TASK predicts that vacant O site near the boundary between non-crystalline HfO₂ and non-crystalline InGa₃Zn₂O₈ (layer: amorphous InGa₃Zn₂O₈, distance from interface 2: 4.0 Å, bonded atoms: 1 Ga + 3 In) (remark: one site in one model; a metastable level in HSE06; the glass itself may hold the carrier; the defect moves or rebonds away from this site; includes a wider rearrangement of the stack; not converged with the cell's size; the same calculation in HSE06 missed its lab check) has a transition level above valence band of amorphous InGa3Zn2O8 (+1/0) of 1.94 eV.